amorphous In-Ga-Zn-O (In:Ga:Zn = 2:3:1), In atom (neighbours O at 2.10, 2.12, 2.19, 2.23, 2.26 and 2.38 Å; nearest metal Ga at 2.98 Å; 4.91 Å from the defect) at an O vacancy (charge +1; the missing O was bonded to 2 Ga and 1 Zn; nearest metals Ga at 1.8 Å, Zn at 2.0 Å, In at 2.5 Å, Ga at 3.0 Å and Zn at 3.2 Å) by HSE06 on r2SCAN geometries (remark: a learned potential made the glass; it may ionize in a larger cell; this form is never the stable one in HSE06) => site-projected s spin magnetisation (PAW sphere) 0.007 electrons, p component of the local spin magnetization in the PAW sphere 0.002 electrons, d component of the site-projected spin magnetisation (PAW sphere) 0.001 electrons
amorphous In-Ga-Zn-O (In:Ga:Zn = 2:1:3), H atom (neighbours Zn at 1.70 Å (which has 4 O), In at 2.02 Å (5 O); nearest O at 2.28 and 2.49 Å) with the most spin in its sphere at interstitial H (charge 0; as H on metal; nearest metals Zn at 1.7 Å, In at 2.0 Å, Zn at 2.8 Å, Zn at 2.9 Å and Zn at 3.0 Å) by HSE06 on r2SCAN geometries (remark: a learned potential made the glass; the structure isn't a minimum in HSE06; this form is never the stable one in HSE06) => site-projected s spin magnetisation (PAW sphere) 0.210 electrons
amorphous In-Ga-Zn-O (In:Ga:Zn = 1:2:1), Zn atom (neighbours O at 1.95, 1.95, 1.96 and 1.97 Å; H at 1.94 Å; nearest metal Ga at 3.07 Å; 1.94 Å from the defect) at interstitial H (charge 0; as H on metal; nearest metals Zn at 1.9 Å, Ga at 2.7 Å, Ga at 3.0 Å, Ga at 3.2 Å and Zn at 3.4 Å) by r2SCAN (remark: a learned potential made the glass; the structure isn't a minimum in HSE06; this form is never the stable one in HSE06) => site-projected s spin magnetisation (PAW sphere) -0.009 electrons, p component of the local spin magnetization in the PAW sphere -0.004 electrons, d component of the site-projected spin magnetisation (PAW sphere) 0.045 electrons
amorphous indium zinc oxide with an atomic In:Zn ratio of 1:3, O atom (neighbours Zn at 1.97 Å (which has 4 O), Zn at 1.99 Å (4 O), Zn at 2.00 Å (4 O), Zn at 2.17 Å (5 O); 2.41 Å from the defect) at interstitial H (charge 0; as H on metal; nearest metals Zn at 1.8 Å, Zn at 1.8 Å, Zn at 2.4 Å, Zn at 3.0 Å and Zn at 3.1 Å) by HSE06 on r2SCAN geometries (remark: a learned potential made the glass; the structure isn't a minimum in HSE06; this form is never the stable one in HSE06) => site-projected s spin magnetisation (PAW sphere) 0.005 electrons, p component of the local spin magnetization in the PAW sphere 0.172 electrons
amorphous indium zinc oxide with an atomic In:Zn ratio of 2:1, Zn atom (neighbours O at 1.97, 1.97, 1.98, 2.17 and 2.27 Å; nearest metal Zn at 2.99 Å; 2.39 Å from the defect) at interstitial H (charge 0; as H on metal; nearest metals Zn at 1.7 Å, Zn at 2.4 Å, In at 2.8 Å, In at 3.1 Å and Zn at 3.2 Å) by LAK on r2SCAN geometries (remark: a learned potential made the glass; the structure isn't a minimum in HSE06; this form is never the stable one in HSE06) => site-projected s spin magnetisation (PAW sphere) -0.003 electrons, p component of the local spin magnetization in the PAW sphere -0.004 electrons, d component of the site-projected spin magnetisation (PAW sphere) 0.004 electrons
amorphous In-Ga-Zn-O (In:Ga:Zn = 5:1:6), In atom (neighbours O at 2.06, 2.07, 2.13, 2.24 and 2.26 Å; nearest metal Zn at 3.00 Å; 4.82 Å from the defect) at an O vacancy (charge +1; the missing O was bonded to 2 In and 2 Zn; nearest metals In at 2.0 Å, Zn at 2.0 Å, In at 2.5 Å, Zn at 2.7 Å and Zn at 3.1 Å) by r2SCAN (remark: a learned potential made the glass; it may ionize in a larger cell; this form is never the stable one in HSE06) => site-projected s spin magnetisation (PAW sphere) 0.006 electrons, p component of the local spin magnetization in the PAW sphere 0.002 electrons, d component of the site-projected spin magnetisation (PAW sphere) 0.000 electrons
amorphous gallium zinc oxide with an atomic Ga:Zn ratio of 2:1, Ga atom (neighbours O at 1.81, 1.83 and 1.90 Å; nearest metal Ga at 3.06 Å; 2.05 Å from the defect) with the most spin in its sphere at an O vacancy holding one H (charge 0; as H on metal; the missing O was bonded to 3 Ga; nearest metals Ga at 1.6 Å, Ga at 2.1 Å, Ga at 2.1 Å, Zn at 3.4 Å and Ga at 3.5 Å) by HSE06 on r2SCAN geometries (remark: a learned potential made the glass; this form is never the stable one in HSE06) => site-projected s spin magnetisation (PAW sphere) 0.056 electrons, p component of the local spin magnetization in the PAW sphere 0.076 electrons, d component of the site-projected spin magnetisation (PAW sphere) 0.013 electrons
amorphous InGaZnO4 (cooled at 3 K/ps), In atom (neighbours O at 2.08, 2.11, 2.21, 2.22, 2.26 and 2.58 Å; nearest metal Ga at 3.06 Å; 4.84 Å from the defect) at an O vacancy (charge +1; the missing O was bonded to 1 In, 1 Ga and 1 Zn; nearest metals In at 1.8 Å, Ga at 2.2 Å, Zn at 2.2 Å, Zn at 2.8 Å and Ga at 3.0 Å) by r2SCAN (remark: a learned potential made the glass; it may ionize in a larger cell; this form is never the stable one in HSE06) => site-projected s spin magnetisation (PAW sphere) 0.003 electrons, p component of the local spin magnetization in the PAW sphere 0.000 electrons, d component of the site-projected spin magnetisation (PAW sphere) 0.000 electrons
Ga₂O₃ in the amorphous state, O atom (neighbours Ga at 1.85 Å (which has 4 O), Ga at 1.86 Å (4 O), Ga at 1.99 Å (4 O); 3.24 Å from the defect) at an O vacancy holding two H (charge +1; as one H on metal and a hydroxyl; the missing O was bonded to 3 Ga; nearest metals Ga at 1.9 Å, Ga at 1.9 Å, Ga at 2.5 Å, Ga at 3.3 Å and Ga at 3.5 Å) by LAK on r2SCAN geometries (remark: a learned potential made the glass; this form is never the stable one in HSE06) => site-projected s spin magnetisation (PAW sphere) 0.016 electrons, p component of the local spin magnetization in the PAW sphere 0.065 electrons
amorphous In-Ga-Zn-O (In:Ga:Zn = 1:1:2), In atom (neighbours O at 2.01, 2.11, 2.20, 2.25 and 2.26 Å; nearest metal Zn at 2.96 Å; 2.32 Å from the defect) at an O vacancy (charge +1; the missing O was bonded to 1 In, 1 Ga and 2 Zn; nearest metals Zn at 1.7 Å, Zn at 2.0 Å, In at 2.3 Å, Ga at 2.9 Å and Ga at 3.7 Å) by r2SCAN (remark: a learned potential made the glass; this form is never the stable one in HSE06) => site-projected s spin magnetisation (PAW sphere) 0.003 electrons, p component of the local spin magnetization in the PAW sphere 0.008 electrons, d component of the site-projected spin magnetisation (PAW sphere) 0.007 electrons
amorphous indium gallium oxide with an atomic In:Ga ratio of 1:5, In atom (neighbours O at 2.10, 2.11, 2.17, 2.18, 2.23 and 2.64 Å; nearest metal In at 3.24 Å; 3.74 Å from the defect) at an O vacancy holding one H (charge 0; as H on metal; the missing O was bonded to 1 In and 2 Ga; nearest metals Ga at 1.8 Å, Ga at 2.0 Å, In at 2.1 Å, Ga at 3.6 Å and Ga at 3.6 Å) by r2SCAN (remark: a learned potential made the glass; it may ionize in a larger cell; this form is never the stable one in HSE06) => site-projected s spin magnetisation (PAW sphere) 0.004 electrons, p component of the local spin magnetization in the PAW sphere 0.002 electrons, d component of the site-projected spin magnetisation (PAW sphere) 0.000 electrons
amorphous indium zinc oxide with an atomic In:Zn ratio of 1:2, In atom (neighbours O at 2.08, 2.10, 2.14, 2.20 and 2.25 Å; nearest metal Zn at 3.11 Å; 5.16 Å from the defect) at an O vacancy (charge +1; the missing O was bonded to 2 In and 2 Zn; nearest metals In at 1.7 Å, Zn at 2.2 Å, Zn at 2.5 Å, In at 2.6 Å and Zn at 2.9 Å) by LAK on r2SCAN geometries (remark: a learned potential made the glass; it may ionize in a larger cell; this form is never the stable one in HSE06) => site-projected s spin magnetisation (PAW sphere) 0.001 electrons, p component of the local spin magnetization in the PAW sphere 0.000 electrons, d component of the site-projected spin magnetisation (PAW sphere) 0.000 electrons